Formula; Symmetry; Theory; Calculated density [g/cc]; Signed distance to the hull of all other phases (positive above) [meV/atom]; Cohesive energy per atom [eV atom⁻¹]; Electronic DOS g(EF) [per eV per atom]
FePd7; P63/mmc; r2SCAN; 11.31; 37; 4.25; 0.90